Computed values

Crystal, Symmetry, Case, Method, Theoretical band gap [eV]
orthorhombic ZnSn₂O₅(001) surface, No. 63, 10.4 Å thick layer, PBE, 0.73